Sc2Mn2CSi2 (space group I4/mmm), neutral C-on-Si antisite, 35-atom cell, from the pure elements by r2SCAN meta-GGA -> formation energy 2.1 eV